Simulation summary

Within PBEsol+SOC, tetragonal GaRu$_{3}$ in I4/mmm (on the lattice of Mn3Ga) is found to have a density of states within about 0.2 eV of the Fermi energy of 1.368 states/eV per atom.
Within GFN1-xTB (tight binding), monoclinic WSSe in C2/m is found to have a density of states within about 0.2 eV of the Fermi energy of 0.221 states/eV per atom.
Within SCAN+rVV10, hexagonal Al$_{3}$NiPtCuZr$_{3}$ in P$\bar{6}$ (remark: doubtful: the average over energy may be far from the value at the Fermi level itself, and can even change the other way) is found to have a density of states within about 0.2 eV of the Fermi energy of 0.488 states/eV per atom.
Within DFT-PBEsol, orthorhombic Zn$_{2}$InMg in Cmmm is found to have a density of states within about 0.2 eV of the Fermi energy of 0.319 states/eV per atom, an average Fermi velocity of 12.84 10⁵ m/s, an isotropic shear modulus μ (Hill approximation) of 16.74 GPa, a Young's modulus (Voigt–Reuss–Hill average) of 45.71 GPa, a Drude ħω_p (rms average over x, y and z) of 9.650 eV and a ρ × λ (directional average) of 7.440 10⁻¹⁶ Ω m².
tetragonal K$_{3}$O$_{4}$F in I4/mmm was studied in DFT (r2SCAN), where its density of states within about 0.2 eV of the Fermi energy equals 1.274 states/eV per atom.
Within DFT (r2SCAN), trigonal WNbSiC$_{3}$ in P3m1 (+0.8% biaxial strain in the (10-10) plane) is found to have a density of states within about 0.2 eV of the Fermi energy of 0.408 states/eV per atom, an E$_{strain}$ of 2.222 meV per atom and a ⟨σ$_{∥}$⟩ (tension positive) of 3.574 GPa.
hexagonal SnPt in P6$_{3}$/mmc (on the lattice of TiSn) was studied in LAK, where its density of states within about 0.2 eV of the Fermi energy equals 0.406 states/eV per atom and its average Fermi velocity equals 9.152 10⁵ m/s.
orthorhombic AlSc$_{3}$O in Cmmm was studied in DFT-PBEsol, where its density of states within about 0.2 eV of the Fermi energy equals 0.536 states/eV per atom, its isotropic shear modulus μ (Hill approximation) equals 67.64 GPa, its Young's modulus (Voigt–Reuss–Hill average) equals 166.4 GPa, its Poisson's ratio (Voigt–Reuss–Hill average) equals 0.230, its polycrystalline longitudinal elastic wave velocity v$_{l}$ equals 7.352 km s⁻¹ and its isotropic aggregate V$_{S}$ equals 4.354 km s⁻¹.
Within DFT (LDA), orthorhombic AlZnMn$_{4}$ in Cmmm is found to have a density of states within about 0.2 eV of the Fermi energy of 0.844 states/eV per atom.
1T-tantalum(IV) selenide was studied in sX-LDA, where its density of states within about 0.2 eV of the Fermi energy equals 0.423 states/eV per atom and its average Fermi velocity equals 6.385 10⁵ m/s.
Within WC, tetragonal PbZnAg$_{2}$Te$_{4}$ in I$\bar{4}$2m (at 1 GPa) is found to have a density of states within about 0.2 eV of the Fermi energy of 0.350 states/eV per atom.
monoclinic In$_{2}$BiSbTe$_{6}$ in Cm (+6.75% shear strain between [100] and [010]) was studied in HSE06+D3(BJ) (remark: doubtful: the k-mesh, or the interpolation on it, may be too coarse), where its density of states within about 0.2 eV of the Fermi energy equals 0.045 states/eV per atom.